Computed values

compound	case	method	remark	displacement of the Si atom away from the surface [Å]
amorphous SiO2 with 1.4 free OH per nm²	top Si atom (originally bonded to 4 O) carrying 3 tfac (the surface has 3 H on its O atoms; tfac = trifluoroacetylacetonate), 1.45 nm² cell	r2SCAN+rVV10	a state may be metastable; another Si also takes a fifth neighbour, which the equation doesn't show; crowded by its periodic images; one patch of a glass that a learned potential made; the site is in a strained three-membered ring; the surface is metastable, as it has a lower form	2.06